CaAsP2 (P-1), at 600 K
functional: DFT-r2SCAN
lattice thermal conductivity (a): 2.4 W/(m K)
lattice thermal conductivity (b): 1.5 W/(m K)
lattice thermal conductivity (c): 2.2 W/(m K)

orthorhombic Cs4Au2BiSb (Amm2), at T = 300 K
functional: r²SCAN+rVV10
lattice thermal conductivity: 0.39 W/(m K)
isotopically pure lattice thermal conductivity: 0.39 W/(m K)
lattice thermal conductivity in 100 nm grains: 0.34 W/(m K)
lattice thermal diffusivity: 0.39 mm²/s
isochoric heat capacity: 0.99 MJ/(m³ K)
heat capacity weighted anharmonic linewidth percent of frequency: 6.1

trigonal PbPa2O6 (P-3m1), at T = 300 K
functional: DFT-r2SCAN
lattice thermal conductivity: 3.0 W/(m K)
isotopically pure lattice thermal conductivity: 3.0 W/(m K)
lattice thermal conductivity in 100 nm grains: 2.5 W/(m K)
lattice thermal diffusivity: 1.2 mm²/s
isochoric heat capacity: 2.41 MJ/(m³ K)
heat capacity weighted anharmonic linewidth percent of frequency: 4.6

monoclinic Na2BaCuV2O8 (C2/c), at T = 300 K
functional: DFT-r2SCAN
lattice thermal conductivity: 1.8 W/(m K)
isotopically pure lattice thermal conductivity: 1.8 W/(m K)
lattice thermal conductivity in 100 nm grains: 1.5 W/(m K)
lattice thermal diffusivity: 0.74 mm²/s
isochoric heat capacity: 2.42 MJ/(m³ K)
heat capacity weighted anharmonic linewidth percent of frequency: 3.8

monoclinic ZnCoSi2O6 (C2/c), at T = 300 K
functional: r²SCAN+U
lattice thermal conductivity (a): 4.4 W/(m K)
lattice thermal conductivity (b): 4.7 W/(m K)
lattice thermal conductivity (c): 7.8 W/(m K)

Ca2MgF6 (P42/mnm), at 300 K
functional: DFT-r2SCAN
lattice thermal conductivity (a): 5.0 W/(m K)
lattice thermal conductivity (b): 5.0 W/(m K)
lattice thermal conductivity (c): 5.2 W/(m K)

Cu2F5 (C2/c), at 300 K
functional: DFT-r2SCAN
lattice thermal conductivity: 5.1 W/(m K)
isotopically pure lattice thermal conductivity: 5.1 W/(m K)
lattice thermal conductivity in 100 nm grains: 4.0 W/(m K)
lattice thermal diffusivity: 1.6 mm²/s
isochoric heat capacity: 3.16 MJ/(m³ K)
heat capacity weighted anharmonic linewidth percent of frequency: 2.8

orthorhombic BaFe2O4 (Cmc2_1), at T = 600 K
functional: r²SCAN+U
lattice thermal conductivity (a): 1.4 W/(m K)
lattice thermal conductivity (b): 1.3 W/(m K)
lattice thermal conductivity (c): 1.4 W/(m K)